Task: estimate the TASK result for a missing oxygen atom with 2 added hydrogen atoms near the interface of o-Hf₀.₅Zr₀.₅O₂(100) on a-Al₂O₃ (in the amorphous Al₂O₃, 0.0 Å away from interface 1) (remark: one site in one model; a metastable level in HSE06; the same calculation in HSE06 missed its lab check).
Answer: Et − EV (+2/+1, o-Hf₀.₅Zr₀.₅O₂) 4.39 eV, Et − EV (+1/0, o-Hf₀.₅Zr₀.₅O₂) 2.21 eV, Et − EV (0/-1, o-Hf₀.₅Zr₀.₅O₂) 4.97 eV and Et − EV (-1/-2, o-Hf₀.₅Zr₀.₅O₂) 4.72 eV

Task: estimate the r2SCAN on HSE06 geometries result for vanadium (V, which isn't a vacancy) on Si's site next to a vacancy of C in 4H-SiC [P63mc] (4H polytype, charge +1, spin 1, on the hexagonal site of C and the hexagonal site of Si, about C3v symmetry, nucleus: V with 3 C at 2.01 to 2.02 Å, part of the defect and with the most spin) (remark: not checked against measurements).
Answer: ⁵¹V quadrupolar coupling constant -2.41 MHz

Task: estimate the RPBE//rev-vdW-DF2 result for the reaction RuCp2* → Ru(cyclo[CCHCHCHCH])(Cp)* + H* on Al-terminated RuAl(100) precovered with 14.9 Al per nm² (in-plane cell area 1.61 nm²) (remark: the layer is metastable; DFT didn't follow the whole path).
Answer: transition-state energy referenced to the vapour-phase reactant 1.70 eV

Task: estimate the PBEsol on HSE06 geometries result for the (Si_Hf–Si_Hf) defect complex in monoclinic hafnium oxide [P2₁/c, No. 14] (charge +1, spin 1/2, about C1 symmetry, nucleus: Hf with 7 O at 2.03 to 2.27 Å, 3.39 Å from the atom with the most spin).
Answer: net spin within the atom's Voronoi cell 0.001 electrons

Q: What does DD-RSH-CAM give for H_Sb in AlGaSb₂ [P4̄m2, No. 115] (chemically ordered alloy)?
A: The shortest H–Al separation, defect charge 0 is 1.69 Å, the displacement of H from the lattice site in charge state 0 is 1.29 Å, the shortest H–Al separation, defect charge -1 is 1.67 Å, the displacement of H from the lattice site in charge state -1 is 1.31 Å, the shortest H–Al separation, defect charge -2 is 1.67 Å and the displacement of H from the lattice site in charge state -2 is 1.23 Å.

Task: estimate the r2SCAN+rVV10 result for (La, Nb)-codoped t-ZrO₂ (P42/nmc) with dopants on 6.25% and 6.25% of cation sites, respectively (on a (001) polar-phase template at 0% epitaxial strain, in its own energetically favored orientation, one Zr₂₈La₂Nb₂O₆₄ quasirandom configuration) (remark: this method missed its lab check).
Answer: energy above the polar Pca2_1 film 6.0 meV per formula unit

Q: What does LC-ωPBE-D3(BJ)/SMD//B3LYP-D4 give for aqueous-phase oxidation of the Si-Si bond of SiH₃-SiH₃ (Si cluster model) by H₂O₂ (6 additional explicit water molecules, 1 M etchant, single-step oxidation, alternative to the lowest pathway found) (remark: this method missed its lab check)?
A: The Gibbs free energy barrier at 25 °C (largest rise from the reactants or any preceding minimum) is 154.6 kJ mol⁻¹.

Task: estimate the rev-vdW-DF2 result for OH on Rh(211) precovered with C5HF6O2 (hfac) at 1.7 per nm² (1.78 nm² cell, hfac: hexafluoroacetylacetonate) (remark: this method missed its lab check on clean surfaces; the layer has a lower arrangement that the search missed; the search may have missed a lower arrangement of the layer; the clean surface's cell may differ in width).
Answer: ΔΔE_ads vs. clean surface (positive = weaker binding) -0.02 eV

Q: What does RPBE at r2SCAN's lattice give for Si_Ga in CuAu-I ordered As₂GaIn [P4̄m2, No. 115] (In and Ga in alternate (001) planes (the real alloy is mostly random), charge +1, D2d symmetry, local vibrational mode: the 2nd highest of 2)?
A: The harmonic frequency calculated in the 64-atom host supercell with one k-point is 356 cm-1.

Task: estimate the PBEsol on HSE06 geometries result for the (V_Si–F_O) defect complex in zircon (ZrSiO₄) (charge 0, spin 1/2, about Cs symmetry, nucleus: Si with 4 O at 1.62 to 1.64 Å, 3.38 Å from the atom with the most spin).
Answer: net spin within the atom's Voronoi cell 0.000 electrons

Task: estimate the r2SCAN ΔSCF on r2SCAN+rVV10 geometries result for a Cl atom (bonded to Ti, and to Ti of the surface; accepting an H bond from O; one of 2 alike) of intact adsorbed TiCl4 on surface-hydroxylated anatase TiO₂(001) (4.7 OH_t/nm²) (areal coverage of 0.78 per square nanometer) (remark: not checked against measurements; the real surface's full reconstruction is left out; a bond of the surface opens).
Answer: Cl 2p3/2 BE shift (reference: Cl attached to Ti in TiCl₄ vapor) -1.39 eV, Cl 2p3/2 BE shift, initial-state part (reference: Cl bonded to Ti in gas-phase TiCl₄) -0.13 eV and core-hole screening part of the Cl 2p3/2 CLS relative to Cl bonded to Ti in an isolated TiCl₄ molecule -1.26 eV

Task: estimate the RPBE result for a single Ti adatom on bare C54-TiSi2(001) (remark: the same calculation in r2SCAN+rVV10 missed its lab check on metal adatoms; the adatom is only metastable, as it can enter the surface; a lower site may have been missed; the adatom is metastable, as it's lower once it enters or rearranges the surface; the thin slab distorts; the surface is metastable, as it has a lower form).
Answer: adatom adsorption energy, E_ads = E(slab+atom) − E(slab) − E(atom) -3.837 eV

Q: What does r²SCAN give for an O atom (bonded to 2 In and 2 Zn; 3.91 Å from the defect) at interstitial H (charge +1; as a hydroxyl; nearest metals Zn at 2.4 Å, In at 2.6 Å, In at 2.8 Å, In at 2.9 Å and In at 3.0 Å) in a-In-Zn-O (cation ratio In:Zn = 2:1) (remark: not checked against measurements; a learned potential made the glass; the structure isn't a minimum in HSE06; without the cell's charged background, about 0.2 eV higher per unit of positive charge; with the core hole its sign may differ)?
A: The O 1s binding energy shift without final-state effects, relative to the O average in the defect-free film is 0.55 eV and the initial-state O 1s core-level binding energy shift relative to the same atom in the defect-free structure is 0.00 eV.

Task: estimate the DD-r2SCAN result for the (N_Ge–Ga_Ge) defect complex in diamond-cubic germanium [Fd3̄m, No. 227] (charge-state-specific ground-state geometry).
Answer: lowest eigenvalue of the elastic dipole tensor in charge state -1, with the Fermi level at the VBM (positive for lattice expansion) -11.8 eV, elastic dipole P_mid (intermediate eigenvalue, positive for outward expansion of the crystal), charge -1, EF = VBM -9.1 eV and maximum principal elastic dipole, charge -1, EF − E_VBM = 0 (positive for expansion) -9.1 eV

Q: What does r2SCAN ΔSCF on r2SCAN+rVV10 geometries give for a C atom (in C5H5Ru; bonded to H, 2 C and Ru; one of 5 alike) of the adsorbed product of the step RuCp2 → Ru(C5H5)* + C5H5* on Pt(111) slab with a p(2×2) array of O adatoms in threefold fcc positions (¼ monolayer) (areal coverage of 0.94 per square nanometer) (remark: its lab check passed, but had no case like this; the program warned about the relaxation's electronic state; the product may have lower forms)?
A: The BE(C 1s) relative to the Fermi edge with single-line experimental calibration is 284.53 eV.

Task: estimate the HSE06 on r2SCAN geometries result for an O atom (bonded to 2 Ga and 2 Zn; 2.72 Å from the defect) at interstitial H (charge +1; as a hydroxyl; nearest metals Zn at 2.4 Å, Ga at 2.5 Å, In at 2.7 Å, Zn at 2.8 Å and Zn at 2.9 Å) in amorphous In-Ga-Zn-O (In:Ga:Zn = 1:2:1) (remark: such values missed their lab check; a learned potential made the glass).
Answer: ¹⁷O quadrupolar coupling constant C_Q 2.41 MHz